{"formula": "(1 0 0) antiphase boundary with Al excess and displacement vector 1/2[1 -1 1] in CsCl-structured RhAl", "xc": "RPBE", "remark": "not checked against measurements", "APBE at the chemical potential of elemental Al [J m⁻²]": 0.288}
{"formula": "a fault with a vector of about [0.45 -0.41 0.5], which began as the Al-rich antiphase boundary on (2 1 0) with displacement vector 1/2[1 -1 1] in CsCl-type RuAl", "xc": "r²SCAN", "remark": "not checked against measurements; it slid to another displacement vector as it relaxed", "APBE at the chemical potential of elemental Al [J m⁻²]": -0.300}
{"formula": "the a fault with a vector of about [0.28 -0.32 0.39], which began as the antiphase boundary on (2 3 1) with displacement vector 1/2[1 -1 1] in CsCl-type IrAl", "xc": "PBEsol", "remark": "not checked against measurements; it slid to another displacement vector as it relaxed", "E_APB [J m⁻²]": 0.876}
{"formula": "antiphase boundary on (0 1 1) with displacement vector 1/2[1 0 0] in fluorite NiSi2", "xc": "RPBE", "remark": "not checked against measurements", "E_APB [J m⁻²]": 0.867}
{"formula": "(1 0 0) antiphase boundary with Al excess and displacement vector 1/2[1 -1 1] in CsCl-structured ScAl", "xc": "RPBE", "remark": "not checked against measurements", "APBE at the chemical potential of elemental Al [J m⁻²]": 0.482}
{"formula": "(1 1 1) antiphase boundary with Ni excess and displacement vector 1/2[1 -1 1] in CsCl-structured NiAl", "xc": "r²SCAN", "remark": "not checked against measurements", "APBE at the chemical potential of elemental Al [J m⁻²]": 1.812}
{"formula": "the a fault with a vector of about [0.44 -0.38 0.5], which began as the Al-rich antiphase boundary on (2 1 0) with displacement vector 1/2[1 -1 1] in CsCl-type OsAl", "xc": "r²SCAN", "remark": "not checked against measurements; it slid to another displacement vector as it relaxed", "APBE at the chemical potential of elemental Al [J m⁻²]": -0.434}
{"formula": "the antiphase boundary on (0 0 1) with displacement vector 1/2[1 0 0] in fluorite CoSi2", "xc": "r²SCAN", "remark": "not checked against measurements", "E_APB [J m⁻²]": 0.661}